Calculated properties

At the r²SCAN level, an O atom (neighbours Zn at 1.99 Å (which has 4 O), In at 2.07 Å (5 O), In at 2.24 Å (6 O); 2.63 Å from the defect) at interstitial H (charge -1; as H on metal; nearest metals In at 1.7 Å, In at 2.1 Å, Zn at 2.5 Å, In at 3.2 Å and In at 3.4 Å) in amorphous In-Ga-Zn oxide (In:Ga:Zn = 2:1:1) (remark: such values missed their lab check; a learned potential made the glass; usually not the lowest form at this charge; includes a lasting rearrangement of the glass) shows a ¹⁷O quadrupole coupling C_Q (eQV_zz/h) of -2.78 MHz and a η (EFG) of 0.83. At the LAK on r²SCAN geometries level, an O atom (bonded to 2 In, 1 Ga and 1 Zn; 3.92 Å from the defect) at interstitial H (charge +1; as a hydroxyl; nearest metals In at 2.4 Å, Zn at 2.5 Å, Zn at 2.6 Å, In at 2.6 Å and Ga at 2.7 Å) in a-InGaZnO$_{4}$ (remark: such values missed their lab check; a learned potential made the glass) shows a ¹⁷O quadrupole coupling C_Q (eQV_zz/h) of -2.25 MHz. According to r²SCAN, an O atom (bonded to 2 Ga and 1 Zn; 2.61 Å from the defect) at interstitial H (charge +1; as a hydroxyl; nearest metals Ga at 2.5 Å, In at 2.7 Å, Ga at 2.8 Å, Zn at 2.8 Å and In at 2.9 Å) in a-In–Ga–Zn–O with cation ratio In:Ga:Zn = 2:2:1 (remark: such values missed their lab check; a learned potential made the glass) has a ¹⁷O quadrupole coupling C_Q (eQV_zz/h) of 5.55 MHz and a η (EFG) of 0.57. At the LAK on r²SCAN geometries level, an O atom (bonded to 2 Ga and 2 Zn; 3.59 Å from the defect) at an O vacancy holding two H (charge +2; as one H on metal and a hydroxyl; the missing O was bonded to 2 Ga and 2 Zn; nearest metals Ga at 1.8 Å, Zn at 2.6 Å, Zn at 2.9 Å, Ga at 3.0 Å and Zn at 3.1 Å) in Ga-Zn-O in the amorphous phase (Ga:Zn at. ratio 1:1) (remark: such values missed their lab check; a learned potential made the glass) shows a ¹⁷O quadrupole coupling C_Q (eQV_zz/h) of -2.98 MHz. At the r²SCAN level, an O atom (bonded to 1 In and 2 Ga at 1.96 to 2.22 Å) in a-In–Ga–Zn–O with cation ratio In:Ga:Zn = 1:4:1 (defect-free, quenched sample 1) (remark: such values missed their lab check; a learned potential made the glass) shows a ¹⁷O quadrupole coupling C_Q (eQV_zz/h) of 4.22 MHz and a η (EFG) of 0.51. At the r²SCAN level, an O atom (bonded to 1 In, 1 Ga and 2 Zn; 2.71 Å from the defect) at an O vacancy holding one H (charge +1; as H on metal; the missing O was bonded to 3 In; nearest metals In at 2.1 Å, In at 2.2 Å, In at 2.6 Å, Zn at 3.3 Å and Zn at 3.5 Å) in a-In–Ga–Zn–O with cation ratio In:Ga:Zn = 3:1:2 (remark: such values missed their lab check; a learned potential made the glass; the sign means little, as η is near 1) shows a ¹⁷O quadrupole coupling C_Q (eQV_zz/h) of -3.77 MHz and a η (EFG) of 0.95. According to r²SCAN, an O atom (bonded to 2 In and 2 Zn; 3.33 Å from the defect) at interstitial H (charge -1; as a hydroxyl; nearest metals Zn at 2.0 Å, In at 2.4 Å, In at 2.7 Å, In at 2.7 Å and In at 3.0 Å) in In-Zn-O in the amorphous phase (In:Zn at. ratio 1:1) (remark: such values missed their lab check; a learned potential made the glass; metals trap two of the electrons, and in HSE06 such forms are almost never as stable as charge +1) has a ¹⁷O quadrupole coupling C_Q (eQV_zz/h) of -1.59 MHz and a η (EFG) of 0.84. At the LAK on r²SCAN geometries level, an O atom (bonded to 1 In and 2 Ga at 1.82 to 2.08 Å) in In-Ga-O in the amorphous phase (In:Ga at. ratio 1:2) (defect-free, quenched sample 2) (remark: such values missed their lab check; a learned potential made the glass) shows a ¹⁷O quadrupole coupling C_Q (eQV_zz/h) of 4.55 MHz. According to r²SCAN, an O atom (bonded to 3 In and 1 Ga; 3.32 Å from the defect) at interstitial H (charge -1; as H on metal; nearest metals In at 1.9 Å, Zn at 2.0 Å, In at 2.0 Å, Ga at 3.2 Å and In at 3.5 Å) in a-In–Ga–Zn–O with cation ratio In:Ga:Zn = 4:1:1 (remark: such values missed their lab check; a learned potential made the glass; usually not the lowest form at this charge) has a ¹⁷O quadrupole coupling C_Q (eQV_zz/h) of 2.15 MHz and a η (EFG) of 0.23. At the r²SCAN level, an O atom (bonded to 1 In, 2 Ga and 1 Zn; 3.55 Å from the defect) at interstitial H (charge -1; as H on metal; nearest metals In at 1.8 Å, In at 2.0 Å, Ga at 2.8 Å, Zn at 3.3 Å and Zn at 3.4 Å) in amorphous In-Ga-Zn oxide (In:Ga:Zn = 4:2:3) (remark: such values missed their lab check; a learned potential made the glass; usually not the lowest form at this charge; includes a lasting rearrangement of the glass) shows a ¹⁷O quadrupole coupling C_Q (eQV_zz/h) of 1.75 MHz and a η (EFG) of 0.49. At the r²SCAN level, an O atom (bonded to 4 In; 3.01 Å from the defect) at interstitial H (charge +1; as a hydroxyl; nearest metals In at 2.6 Å, In at 2.8 Å, In at 2.9 Å, In at 3.2 Å and In at 3.3 Å) in a-In$_{2}$O$_{3}$ (remark: such values missed their lab check; a learned potential made the glass) shows a ¹⁷O quadrupole coupling C_Q (eQV_zz/h) of -2.50 MHz and a η (EFG) of 0.39. At the r²SCAN level, an O atom (bonded to 1 Ga and 2 Zn; 2.12 Å from the defect) at an O vacancy (charge +2; the missing O was bonded to 1 In and 2 Ga; nearest metals In at 1.8 Å, Ga at 2.1 Å, Ga at 2.9 Å, Zn at 3.2 Å and Ga at 3.3 Å) in a-In–Ga–Zn–O with cation ratio In:Ga:Zn = 1:2:1 (remark: such values missed their lab check; a learned potential made the glass) shows a ¹⁷O quadrupole coupling C_Q (eQV_zz/h) of -2.37 MHz and a η (EFG) of 0.59. According to HSE06 on r²SCAN geometries, an O atom (neighbours Ga at 1.79 Å (which has 4 O), Ga at 1.82 Å (4 O); 3.7 Å from the defect) at an O vacancy (charge +2; the missing O was bonded to 4 Ga; nearest metals Ga at 2.2 Å, Ga at 2.2 Å, Ga at 2.5 Å, Ga at 2.7 Å and Ga at 3.5 Å) in amorphous In-Ga oxide (In:Ga = 1:5) (remark: such values missed their lab check; a learned potential made the glass) has a ¹⁷O quadrupole coupling C_Q (eQV_zz/h) of 4.96 MHz and a η (EFG) of 0.83. According to LAK on r²SCAN geometries, an O atom (bonded to 3 In and 1 Ga; 3.74 Å from the defect) at an O vacancy (charge +2; the missing O was bonded to 2 In and 1 Zn; nearest metals In at 2.3 Å, In at 2.4 Å, Zn at 2.8 Å, In at 2.8 Å and In at 3.1 Å) in a-In–Ga–Zn–O with cation ratio In:Ga:Zn = 2:1:2 (remark: such values missed their lab check; a learned potential made the glass) has a ¹⁷O quadrupole coupling C_Q (eQV_zz/h) of -2.28 MHz. According to LAK on r²SCAN geometries, an O atom (bonded to 4 In at 2.18 to 2.35 Å) in amorphous In-Ga oxide (In:Ga = 1:1) (defect-free, quenched sample 1) (remark: such values missed their lab check; a learned potential made the glass) has a ¹⁷O quadrupole coupling C_Q (eQV_zz/h) of 1.58 MHz. According to r²SCAN, an O atom (bonded to 3 Ga; 2.97 Å from the defect) at interstitial H (charge -1; as a hydroxyl; nearest metals Ga at 2.5 Å, In at 2.5 Å, Ga at 2.6 Å, Ga at 3.0 Å and Ga at 3.0 Å) in a-In–Ga–Zn–O with cation ratio In:Ga:Zn = 2:3:1 (remark: such values missed their lab check; a learned potential made the glass; it may ionize in a larger cell; metals trap two of the electrons, and in HSE06 such forms are almost never as stable as charge +1) has a ¹⁷O quadrupole coupling C_Q (eQV_zz/h) of 6.08 MHz and a η (EFG) of 0.25. According to r²SCAN with semicore states, an O atom (bonded to 3 In at 2.04 to 2.10 Å) in amorphous In-Zn oxide (In:Zn = 5:1) (defect-free, quenched sample 1) (remark: such values missed their lab check; a learned potential made the glass) has a ¹⁷O quadrupole coupling C_Q (eQV_zz/h) of 5.02 MHz. At the HSE06 on r²SCAN geometries level, an O atom (bonded to 3 Ga; 3.91 Å from the defect) at interstitial H (charge +1; as a hydroxyl; nearest metals Ga at 2.4 Å, Ga at 2.5 Å, Ga at 2.6 Å, Ga at 2.7 Å and Ga at 3.2 Å) in a-Ga$_{2}$O$_{3}$ (remark: such values missed their lab check; a learned potential made the glass) shows a ¹⁷O quadrupole coupling C_Q (eQV_zz/h) of 5.13 MHz. According to HSE06 on r²SCAN geometries, an O atom (bonded to 1 In, 2 Ga and 1 Zn at 1.90 to 2.19 Å) in a-In–Ga–Zn–O with cation ratio In:Ga:Zn = 5:1:6 (defect-free, quenched sample 1) (remark: such values missed their lab check; a learned potential made the glass) has a ¹⁷O quadrupole coupling C_Q (eQV_zz/h) of 2.80 MHz. According to LAK on r²SCAN geometries, an O atom (bonded to 1 Ga and 2 Zn; to 1 Ga and 3 Zn without the defect; 1.74 Å from the defect) at an O vacancy holding two H (charge +2; as one H on metal and a hydroxyl; the missing O was bonded to 2 Ga and 2 Zn; nearest metals Ga at 1.8 Å, Zn at 2.2 Å, Ga at 2.3 Å, Zn at 2.5 Å and Ga at 3.2 Å) in Ga-Zn-O in the amorphous phase (Ga:Zn at. ratio 5:1) (remark: such values missed their lab check; a learned potential made the glass; the sign means little, as η is near 1) has a ¹⁷O quadrupole coupling C_Q (eQV_zz/h) of -2.71 MHz. At the LAK on r²SCAN geometries level, an O atom (bonded to 4 Zn; 3.73 Å from the defect) at an O vacancy (charge 0; the missing O was bonded to 1 In and 3 Zn; nearest metals In at 1.3 Å, Zn at 1.7 Å, Zn at 2.4 Å, Zn at 2.6 Å and Zn at 3.5 Å) in amorphous In-Zn oxide (In:Zn = 1:2) (remark: such values missed their lab check; a learned potential made the glass) shows a ¹⁷O quadrupole coupling C_Q (eQV_zz/h) of 3.10 MHz. According to HSE06 on r²SCAN geometries, an O atom (bonded to 2 In and 1 Ga; 3.08 Å from the defect) at an O vacancy holding one H (charge +1; as H on metal; the missing O was bonded to 4 In; nearest metals In at 2.0 Å, In at 2.4 Å, In at 2.5 Å, In at 2.6 Å and In at 3.2 Å) in In-Ga-O in the amorphous phase (In:Ga at. ratio 3:1) (remark: such values missed their lab check; a learned potential made the glass) has a ¹⁷O quadrupole coupling C_Q (eQV_zz/h) of 4.20 MHz. At the r²SCAN level, an O atom (bonded to 2 Ga and 1 Zn; 3.37 Å from the defect) at an O vacancy holding one H (charge +1; as H on metal; the missing O was bonded to 2 In and 2 Ga; nearest metals In at 2.0 Å, Ga at 2.3 Å, In at 2.3 Å, Ga at 2.4 Å and In at 2.9 Å) in a-In–Ga–Zn–O with cation ratio In:Ga:Zn = 3:2:1 (remark: such values missed their lab check; a learned potential made the glass; the sign means little, as η is near 1) shows a ¹⁷O quadrupole coupling C_Q (eQV_zz/h) of 4.10 MHz and a η (EFG) of 0.94.